First-principles data

BaIrRhB2 (barium iridium rhodium boride) (I-4m2, tetragonal), neutral interstitial H, 25-atom host supercell by PBEsol => DOS near E_F (about ±0.4 eV) 0.288 states/eV per atom
intermetallic BaSr4Ca4 (I4/mmm, tetragonal), La atom occupying a Sr lattice site, substituted fraction x = 1/12 by r2SCAN => DOS near E_F (about ±0.4 eV) 1.286 states/eV per atom
hexagonal ZrO (P-62m), Li substituting for Zr (3-fold site), 1 in 18 by r2SCAN => DOS near E_F (about ±0.4 eV) 0.237 states/eV per atom
Hf3S3Se2Te (P3m1, trigonal) by r2SCAN+D3(BJ)-ATM (remark: doubtful) => DOS near E_F (about ±0.4 eV) 0.154 states/eV per atom
intermetallic CaPt4Ga6 (P-6m2, hexagonal) by OFR2 => DOS near E_F (about ±0.4 eV) 0.372 states/eV per atom
Sr2In7Ge (strontium indium germanide) (P-4m2, tetragonal) by HSE06 => DOS near E_F (about ±0.4 eV) 0.275 states/eV per atom
intermetallic Hf3Au5 (P4/mmm, tetragonal) by r2SCAN => DOS near E_F (about ±0.4 eV) 0.486 states/eV per atom
intermetallic FePd2Ni (P2/m, monoclinic), neutral Ni-on-Pd antisite (next to 2 Fe, 4 Ni and 6 Pd), 32-atom host supercell by PBEsol => DOS near E_F (about ±0.4 eV) 1.038 states/eV per atom, spin polarization near E_F -61.41 %, total spin moment m_s of the cell 34.27 μB, largest local magnetic moment (spin contribution) 3.017 μB
NbVC (C2/m), neutral Nb-on-V antisite, 36-atom cell by PBEsol => DOS near E_F (about ±0.4 eV) 0.596 states/eV per atom
YWO4 (yttrium tungsten oxide) (C2/c, monoclinic), Ba atom occupying an Y lattice site, substituted fraction x = 1/4 by r2SCAN+D3(BJ)-ATM => DOS near E_F (about ±0.4 eV) 0.276 states/eV per atom
intermetallic La8Ru3Pt2 (P-1, triclinic), neutral Ru-site vacancy (6-fold site), 26-atom host supercell by r2SCAN+SOC => DOS near E_F (about ±0.4 eV) 0.768 states/eV per atom
Sr2RuPt3Ge4 (strontium ruthenium platinum germanide) (P-4m2, tetragonal), Au atom occupying a Pt lattice site (4-fold site), substituted fraction x = 1/9 by PBEsol (remark: doubtful: it relaxed to a cell whose proportions differ from the given one's by over 8%) => DOS near E_F (about ±0.4 eV) 0.435 states/eV per atom
Au4Ag5InSn2 (P3m1) by HSE06 => DOS near E_F (about ±0.4 eV) 0.269 states/eV per atom
Ba2TiRuO6 (barium titanium ruthenium oxide) (P4/mmm, tetragonal) by r2SCAN+D3(BJ)-ATM => DOS near E_F (about ±0.4 eV) 0.171 states/eV per atom, spin polarization near E_F -50.23 %, largest local magnetic moment (spin contribution) 1.226 μB
intermetallic CrFePt6 (P4/mmm, tetragonal) by r2SCAN => DOS near E_F (about ±0.4 eV) 0.929 states/eV per atom, spin polarization near E_F 29.54 %, largest local magnetic moment (spin contribution) 3.543 μB
A15 V3Sn by vdW-DF2 => DOS near E_F (about ±0.4 eV) 1.408 states/eV per atom